Simulation summary

single N-for-O substitution in a low-density model of amorphous InGaZnO4 at 4.75 g/cm³, at an O site originally bonded to Ga at 1.86 Å, Zn at 1.96 Å, Zn at 2.00 Å, Zn at 2.07 Å, Fermi level at the conduction band minimum, against ½N2 and ½O2
functional: HSE06 (relaxed in HSE06)
remark: a learned potential made the glass; not checked against measurements, and a related check on crystals missed; one site in one model
charged-state formation energy (q = +1): 6.51 eV
charged-state formation energy (q = 0): 4.99 eV
charged-state formation energy (q = -1): 3.91 eV

excess Ca atom in a SiC:H dielectric with 42% H, charge 0, mean over cells
functional: r2SCAN meta-GGA
remark: the glass is a bond-switching model
total magnetic moment at the transition state of migration: 0 Bohr magnetons
nearest-neighbour distance of Ca at the migration saddle point: 2.03 Å
E_strain(TS) of the amorphous host, migration: 4.47 eV

an SnS-type monolayer of SnTe, in a form with no polar shift, on its own relaxed lattice
functional: r²SCAN+rVV10
remark: not checked against measurements
energy difference ΔE relative to the polar phase: 8.18 meV per 4-atom cell

one N2 molecule on free-standing monolayer h-BN with a six-atom hole (one ring) whose 6 rim atoms each carry one H
functional: rev-vdW-DF2 on r²SCAN+rVV10 geometries
remark: r2SCAN+rVV10 missed its lab check on the few such cases measured
physisorption energy (negative if bound): -0.099 eV

glassy CaMgSi2O6, reaction Si-O + H2O → Si-OH + H-O of one molecule with one Si-O bond, at one 1.7 Å bond picked for a low transition state, with the attacked Si bonded to 5 O, and the leaving O to 2 Si at an angle of 126° to the bond
functional: r²SCAN+rVV10
remark: not checked against measurements; a learned potential made the glass; other bonds change too; the search is unsure in glasses with a metal
insertion energy of the intact molecule from the gas phase to a site beside the bond in the empty glass: -0.67 eV

the gas-phase reaction B(OH)2 → B(OH) + OH
functional: ωB97M(2)//PBE0-D3(BJ)
remark: not checked against measurements
bond dissociation enthalpy at 298 K: 410.9 kJ/mol

bare tungsten(110), reaction Mo(C6H6)2 → C12H11Mo* + H* (by C-H scission) at a full inhibitor layer of bis(dimethylamino)dimethylsilane (bound by SiMe2(NMe2)2 → SiC4H12N* + C2H6N*; 1.3 per nm²), 1.48 nm² cell
functional: r²SCAN+rVV10
remark: the inhibitors move aside, over an unknown barrier
net Bader charge of the reacting C atom at the TS: -0.27 e
net Bader charge of the reacting H atom at the TS: -0.10 e

breaking of the Si-O bond in a cluster model of SiO2, Si(OH)3-OSi(OH)3, on reaction with NH3 in the aqueous phase, 3 further explicit waters, etchant at 1 mol/L, associative path
functional: B3LYP-D4/C-PCM
remark: this method missed its lab check
increase in Gibbs energy at 25 °C across the pair of points setting the barrier in ωB97M-V: 82.0 kJ/mol

HCl + Y(OH)2(OYF(OH)(H2O))(H2O) → YFCl(OH)(H2O) + Y(OH)3(H2O) in aqueous solution, undissociated molecules at 1 mol/L in pure water, no explicit solvent
functional: LC-ωPBE-D3(BJ)/SMD//B3LYP-D4
remark: checked against only a few measurements
reaction Gibbs energy ΔrG at 25 °C: -32.4 kJ/mol

c-In2O3, substitutional Y on the In site (Y_In), in its lowest form at each charge
functional: HSEsol
remark: not checked against measurements
P_min (q = 0), lowest principal value of the elastic dipole tensor Pij (P > 0 for expansion): 3.7 eV
intermediate eigenvalue of the elastic dipole tensor in charge state 0 (positive for lattice expansion): 5.5 eV
largest eigenvalue of the defect force-dipole tensor at charge 0 (positive when the defect expands the lattice): 6.3 eV

B-O bond cleavage in BF2-OSi(OH)3 (a borosilicate glass cluster model) by HF with H3O⁺ in aqueous solution, 3 further explicit waters, etchant at 1 mol/L, its parts already together, associative path
functional: r²SCAN-D4/SMD//B3LYP-D4
remark: this method missed its lab check; no saddle was found, so a constrained structure stands in for it
ΔG‡ for B-O bond cleavage via TS3 measured from the separated reactants at 25 °C: 39.0 kJ/mol

thermal ALD of Ni2Si on Ni-terminated δ-Ni2Si(100) (b < a < c setting) using Ni(CO)4 followed by SiH3CH3, doses: 10 Pa for 2 s then 100 Pa for 10 s, with 5 s purges
functional: a mean-field microkinetic model on rev-vdW-DF2 (worse than guessing on published processes)
remark: this model missed its lab check; growth from the precursor alone may be false; the model has no sink for the precursor's carbon, so any that stays limits growth; saturation is unsure, as dense layers rebuild the surface; unlimited, CVD-like growth from an endless supply of gas, with solid C favoured
net Ni atom uptake per ALD cycle at 100 °C: 1900 atoms/nm²
net Si atom uptake per ALD cycle at 100 °C: 980 atoms/nm²

amorphous In-Ga-Zn oxide (In:Ga:Zn = 3:2:1), O atom (bonded to 3 In; 3.10 Å from the defect) at an O vacancy holding two H (charge 0; as two H on metals; the missing O was bonded to 2 In, 1 Ga and 1 Zn; nearest metals Zn at 1.9 Å, Ga at 2.1 Å, In at 2.5 Å, In at 3.1 Å and In at 3.6 Å)
functional: r2SCAN meta-GGA
remark: such values missed their lab check; a learned potential made the glass
¹⁷O C_Q: 5.05 MHz
EFG asymmetry parameter η: 0.10

tetragonal (P42/nmc) ZrO2 with Ca on 3.12% of the cation sites and compensating vacancies on 1.56% of the O sites, clamped to the polar phase's (001) plane at 0% biaxial strain, in its own lowest orientation, one quasi-random Zr31CaO63 cell
functional: DFT (PBEsol)
remark: the same calculation in r2SCAN+rVV10 missed its lab check
εr^S (static, mean): 55.5
static permittivity normal to the film at fixed strain, with its fourfold axis in the film's plane: 73.8
minimum principal static dielectric constant (clamped, constant strain): 20.6
ε2^S (static, ε1^S ≤ ε2^S ≤ ε3^S, principal values): 67.4
highest principal static k value at fixed strain: 78.6

an adlayer of SiF on Mo(321), 1.11 nm² cell
functional: rev-vdW-DF2
work function Φ at 11.7 nm⁻²: 6.63 eV
layer-averaged Bader charge of the adsorbates at a surface density of 11.7 nm⁻²: -0.14 e

Sn atom adsorbed on free-standing defective graphene with a tetravacancy, one C and its first-neighbour shell being absent
functional: rev-vdW-DF2 on r²SCAN+rVV10 geometries
remark: the same calculation in r2SCAN+rVV10 missed its lab check
E_ads at the most favorable site, referenced to the isolated atom, positive for binding: 2.12 eV
energy at the most stable site relative to an adatom on the pristine sheet: -1.65 eV